{"formula": "TiSi2", "sg": "Fddd", "case": "randomly placed interstitial H atoms, N_defects/N_sites = 2.9/100", "xc": "PBEsol", "typical distance from H to the nearest H [Å]": 4.79, "typical distance from H to the nearest Ti [Å]": 1.82, "typical distance from H to the nearest Si [Å]": 1.79, "typical distance from Ti to the nearest Ti [Å]": 3.18, "typical distance from Ti to the nearest Si [Å]": 2.53, "typical distance from Si to the nearest Si [Å]": 2.51}
{"formula": "NiSi2", "sg": "Fm-3m", "case": "randomly placed interstitial H atoms, N_defects/N_sites = 5.8/100", "xc": "PBEsol", "typical distance from H to the nearest H [Å]": 3.75, "typical distance from H to the nearest Ni [Å]": 2.68, "typical distance from H to the nearest Si [Å]": 1.84, "typical distance from Ni to the nearest Ni [Å]": 3.75, "typical distance from Ni to the nearest Si [Å]": 2.31, "typical distance from Si to the nearest Si [Å]": 2.65}